We ran r2SCAN+rVV10 on the band of the Si-O stretch of OH bonded to Si (mixed with the motion of the slab's own bonds; bend of OH bonded to Si; the higher in wavenumber of 2 such; 2 modes per cell) at the reacting site before the step O-MoCl4* + BEt3 → O-MoEtCl3* + BEt2Cl (earlier: MoCl5 binds at O-H and loses Cl as HCl) on α-cristobalite SiO₂(101) surface with 4.9 single silanol groups per nm² (1.6 nm² cell) (remark: such values missed their lab check in r2SCAN+rVV10) and found that its harmonic wavenumber (intensity-weighted mean) is 969 cm-1 and its harmonic wavenumber with D in place of H is 960 cm-1.